DFT results

Formula, Space group, System, Method, Remark, Substitution energy E_sub [eV]
Co1 Ge4 Pd1, R3̄m, "Ir incorporated on the Co sublattice, 1 in 4", DFT-PBEsol, -, -0.10
As2 Na1 Pt1 Rb1, Cmcm, "Si incorporated on the As sublattice, 1 in 16", DFT (r2SCAN), -, 0.72
As2 In5 Sb3, Cm, "Si incorporated on the Sb sublattice (site 2 of 3), 1 in 9", PBEsol+D3(BJ), doubtful: it includes the strain energy of another functional's geometry, 0.82
As3 Ga4 P1, Pm, "Ge incorporated on the As sublattice (site 5 of 6), 1 in 12", hybrid DFT (HSE06), doubtful: it includes the strain energy of another functional's geometry, 1.69
As1 Hf1 P1 Zr1, P3̄m1, "Ta incorporated on the Hf sublattice, 1 in 8", DFT (r2SCAN), -, 1.49
δ-FeAl₃Si₂, Pbcn, "Ga incorporated on the Si sublattice, 1 in 8", hybrid DFT (HSE06), -, 0.21
Ag1 In1 Ni2, P6̄m2, "Cu incorporated on the Ag sublattice (site 2 of 3), 1 in 9", DFT-PBEsol, -, 0.19
Hf5 Pd3, P4/mmm, "Pt incorporated on the Pd sublattice (site 1 of 2), 1 in 12", SevenNet-0 (machine-learned potential), -, -0.75